An O atom (neighbours Ga at 1.91 Å (which has 5 O), In at 2.06 Å (5 O), In at 2.12 Å (3 O); 3.34 Å from the defect) at an O vacancy holding one H (charge 0; as H on metal; the missing O was bonded to 2 In and 1 Zn; nearest metals In at 1.9 Å, In at 2.2 Å, Zn at 2.4 Å, Ga at 3.4 Å and Ga at 3.6 Å) in amorphous InGaZnO4 was studied in DFT (r2SCAN) (remark: not checked against measurements; a learned potential made the glass; it may ionize in a larger cell; this form is never the stable one in HSE06), where its isotropic ¹⁷O hyperfine constant a_iso equals -83.0 MHz, its principal ¹⁷O HFCC (smallest in magnitude) equals -75.0 MHz, its principal ¹⁷O hyperfine coupling constant of intermediate magnitude equals -75.0 MHz and its largest-magnitude ¹⁷O A-tensor principal component equals -98.0 MHz.